{"compound": "(100) orthorhombic AlSb surface", "space_group": "Cmcm", "system": "5.5 Å film", "method": "DFT (r2SCAN)", "surface formation energy [J m-2]": 0.30}
{"compound": "orthorhombic GeO4Ti", "space_group": "Cmmm", "system": "neutral Ge vacancy, 24-atom cell", "method": "DFT-PBE", "remark": "doubtful", "largest single-site spin moment (m_max) [Bohr magnetons]": 0.824}